Simulation summary

| crystal | symmetry | case | method | result | observed |
|---|---|---|---|---|---|
| ordered Mg0.5Zn0.5O | Pm | magnesium-site copper (site 3 of 3), 1 out of 6 | r²SCAN | calculated maximum bandgap in the neighbourhood of the Fermi energy 0.948 eV; calculated HOMO-LUMO energy gap ΔE_HL 0.579 eV | Mg0.5Zn0.5O (alloy): band gap 4.5 eV (film) |
| ordered Sc0.5Ga0.5N | Pmn21 | - | PET-OMAD-S+D3(BJ) (machine-learned potential) | formation energy -1.23 eV per atom | - |